Q: What does r²SCAN give for an H atom (of a hydroxyl; nearest O at 0.989 and 1.76 Å; its O has Ga at 1.96 Å (which has 5 O), In at 2.13 Å (6 O)) at interstitial H (charge +1; as a hydroxyl; nearest metals Ga at 2.5 Å, Ga at 2.6 Å, In at 2.7 Å, Ga at 3.2 Å and Ga at 3.4 Å) in In-Ga-O in the amorphous phase (In:Ga at. ratio 1:5) (remark: such values missed their lab check, which had only other elements; a learned potential made the glass; includes a lasting rearrangement of the glass)?
A: The electric quadrupole coupling constant C_Q of the ²H nucleus is 0.220 MHz and the EFG tensor asymmetry is 0.12.